First-principles data

Q: What does HSEsol give for ordered MgSnSb0.0625AsP0.9375 [C2]?
A: The E_form is -0.36 eV atom⁻¹.

Q: What does r²SCAN+rVV10 give for HfFeP [Pnma]?
A: The E_form is -0.98 eV atom⁻¹.